With r2SCAN+rVV10, we obtain for EtOH adsorbed on diamond(111), with one H on each top C atom (adsorbed without dissociation, 1.14/nm²) a surface deformation energy of 0.00 eV, an adsorbate distortion energy of 0.00 eV, an interaction energy (E_int) of the distorted fragments, adsorbate and surface of -0.25 eV and an E_c^nl contribution to E_ads of -0.19 eV.
Calculations on SiH2Cl2 adsorbed on chlorinated α-Al2O3(0001), with 5.1 terminal Cl and 5.1 bridging OH per nm² (coverage 0.73 per nm², intact) with r2SCAN+rVV10 yield a surface deformation energy of 0.00 eV, an adsorbate distortion energy of 0.00 eV, an interaction energy (E_int) of the distorted fragments, adsorbate and surface of -0.20 eV, an E_c^nl contribution to E_ads of -0.15 eV, a zero-point vibrational energy difference upon adsorption of 0.01 eV and a largest harmonic wavenumber of the adsorbed species of 2278 cm^-1.